DFT results

crystal, symmetry, case, method, 589 nm refractive index with excitonic contributions included, measured
zinc-blende magnesium selenide, -, +1.12% shear deformation between [001] and [110], HSE06+BSE, 2.459, "unstrained MgSe (rock salt, Fm-3m): refractive index 2.44 (at 589 nm)"
wolframite-type gallium orthotantalate, -, (010)-plane biaxial strain: +1%, HSE06+BSE, 2.268, -
cubic CdSc2O4, Fd-3m, pressure: 4 GPa, G0W0+BSE, 2.102, -
trigonal calcium astatide, P-3m1, "+3% biaxial strain in (0001), no Poisson relaxation", HSE06+BSE, 2.318, -
triclinic HgGe2O5, P-1, -, G0W0+BSE, 2.063, -
orthorhombic AuC2N3, Cmcm, -, HSE06+BSE, 2.551, -
InLiO2, P63/mmc, -, HSE06+BSE, 2.044, -
tetragonal tin(II) fluoride, P4/nmm, -, HSE06+BSE, 2.396, -
cubic MgBe3Se4, P-43m, "+3% biaxial strain in (001), no Poisson relaxation", HSE06+BSE, 2.591, -
cubic BaPbSc4O8, F-43m, -, G0W0+BSE, 2.139, -
orthorhombic magnesium gallium oxide, Pnma, -, HSE06+BSE, 2.020, "MgGa2O4 (spinel, Fd-3m): refractive index 1.88 (single crystal, at 600 nm, ellipsometry)"
tetragonal Sr2B2SiO7, P-421m, -, HSE06+BSE, 1.790, -